Calculated properties

[r2SCAN+rVV10] Al–Mg–O–N glass (24 at.% Al, 21.3 at.% Mg, 49.8 at.% O and 4.9 at.% N) (remark: a learned potential made the glass; this method failed its lab check; its conductivities tend to be low): thermal conductivity (Allen-Feldman, 300 K) = 1.47 W/m-K, α(300 K) = 0.595 mm²/s
[r2SCAN+rVV10] amorphous Sn71In29 oxide (remark: a learned potential made the glass; this method failed its lab check; its conductivities tend to be low): thermal conductivity (Allen-Feldman, 300 K) = 0.826 W/m-K, α(300 K) = 0.332 mm²/s
[r2SCAN+rVV10] amorphous Sn34Al32In20Ga14 oxide (remark: a learned potential made the glass; this method failed its lab check; its conductivities tend to be low): thermal conductivity (Allen-Feldman, 300 K) = 0.844 W/m-K, α(300 K) = 0.339 mm²/s
[r2SCAN+rVV10] Al–Si–K–O glass (19.7 at.% Al, 15 at.% Si, 3.9 at.% K and 61.5 at.% O) (remark: a learned potential made the glass; this method failed its lab check; its conductivities tend to be low): thermal conductivity (Allen-Feldman, 300 K) = 0.912 W/m-K, α(300 K) = 0.476 mm²/s
[r2SCAN+rVV10] In–Hf–O glass (27.3 at.% In, 10.6 at.% Hf and 62.1 at.% O) (remark: a learned potential made the glass; this method failed its lab check; its conductivities tend to be low): thermal conductivity (Allen-Feldman, 300 K) = 0.824 W/m-K, α(300 K) = 0.327 mm²/s
[r2SCAN+rVV10] amorphous Si4O5N2 (remark: a learned potential made the glass; the cells have voids; this method failed its lab check; its conductivities tend to be low): thermal conductivity (Allen-Feldman, 300 K) = 0.973 W/m-K, α(300 K) = 0.550 mm²/s
[r2SCAN+rVV10] GeSbTe glass (atomic ratio Ge:Sb:Te = 15:13:72) (remark: a learned potential made the glass; this method failed its lab check; its conductivities tend to be low): thermal conductivity (Allen-Feldman, 300 K) = 0.142 W/m-K, α(300 K) = 0.122 mm²/s
[r2SCAN+rVV10] amorphous Ge5Te89Se6 (remark: a learned potential made the glass; this method failed its lab check; its conductivities tend to be low): thermal conductivity (Allen-Feldman, 300 K) = 0.139 W/m-K, α(300 K) = 0.124 mm²/s